Simulation summary

L21 ScPd2Al by DFT-HSE06 (remark: doubtful: it includes the strain energy of another functional's geometry) → heat of formation -1.11 eV per atom
trigonal SrCaZn2Si2 [No. 164] by DFT-PBEsol → elastic constant C33 63.81 GPa, elastic constant C44 41.05 GPa, polycrystalline Poisson's ratio ν (Hill average) 0.193, polycrystalline longitudinal sound velocity 5.366 km/s, S-wave velocity of the polycrystalline material 3.309 km/s, θD from the mean sound velocity 389.7 K
tetragonal SrAc2S2H4 [No. 139] by DFT-r2SCAN → hole effective mass (harmonic mean over directions) 0.494 m_e
Ca2Nb2O7 [Fd-3m] by r2SCAN0 → calculated maximum bandgap in the neighbourhood of the Fermi energy 4.044 eV, calculated energy gap between occupied and unoccupied states 4.044 eV; vs experiment: Ca2Nb2O7 (phase not stated): band gap = 4.3 eV (powder)
tolovkite (IrSbS) [P213], (001) surface, 12.1 Å film by r2SCAN+rVV10 → ionization energy 5.14 eV
orthorhombic Ta2Ru5Rh [No. 38] by SOGGA → volume 14.2 Å³/atom
InSbSe, Te substituting for Sb (site 2 of 2) in a sheet, 1 in 12 by DFT-r2SCAN → calculated maximum bandgap in the neighbourhood of the Fermi energy 1.542 eV, calculated energy gap between occupied and unoccupied states 0.000 eV
HgGaAlS3Se [P1] by DFT-r2SCAN → volume 23.6 Å³/atom
La5CS4, (110) film, about 13 Å thick ({210} on the underlying cubic axes), with Gd for the outermost La by DFT-r2SCAN → total magnetic moment per atom 0.72 μB/atom
tetragonal Rh2AgSe4 [No. 141], chlorine substitutional on selenium (ClSe), 1 in 16 by DFT-HSE06 → energy of substitution -0.48 eV
orthorhombic Ti12Hf3In [No. 44] by DFT-PBEsol → volume 17.8 Å³/atom
RbSnCl3 [P21/m], (100) surface, 5.5 Å film by DFT-HSE06 → calculated Eg (direct) 4.630 eV
tetragonal Ca3Pd2Ag [No. 123] by DFT (LDA) → density of states within about 0.2 eV of the Fermi energy 0.368 states/eV per atom
hexagonal NbFeB4 [No. 191], neutral niobium vacancy defect (VNb), 24-atom cell, from the pure elements by MS0 (remark: doubtful: it includes the strain energy of another functional's geometry) → formation energy E_f 2.91 eV
monoclinic GaAlN2 [No. 8] by SevenNet-l3i5 (machine-learned potential) → heat of formation -0.98 eV per atom
PtAl2, (311) film, about 7 Å thick by SOGGA → electron work function 4.48 eV
Sr2PdSn3 [Fmmm], Li substituting for Pd, 1 in 4 by N12 (remark: doubtful: it includes the strain energy of another functional's geometry) → energy of substitution 0.58 eV
Pd4Au3Al [I4/mmm] by EAM (force field) (remark: doubtful: it relaxed to a cell whose proportions differ from the given one's by over 8%) → lowest optical phonon frequency at Γ (imaginary shown as negative) 70.06 cm-1
orthorhombic KLiCu2Br4 [No. 23] by PET-MAD-S 1.6 (machine-learned potential) → heat of formation -1.19 eV per atom
orthorhombic Ti6Ir5 [No. 65] by DFT-HSE06 (remark: doubtful: it includes the strain energy of another functional's geometry) → heat of formation -0.90 eV per atom
tetragonal ScTi4In5 [No. 123], (110) face, 8.5 Å film by DFT-PBEsol → surface energy 1.33 J/m2
trigonal Zr3Pt2AuAl3 [No. 157], neutral gold vacancy defect (VAu), 54-atom cell, from the pure elements by DFT-HSE06 (remark: doubtful: it includes the strain energy of another functional's geometry) → formation energy E_f 2.87 eV
tetragonal Zr2TaGe2 [No. 127], (100) face, 10.4 Å film by r2SCAN+SOC → density of states within about 0.2 eV of the Fermi energy 0.748 states/eV per atom
ScGa3Al2N6 [R3], neutral Al vacancy (site 1 of 2), 48-atom cell, from the pure elements by r2SCAN+rVV10 → formation energy E_f 9.62 eV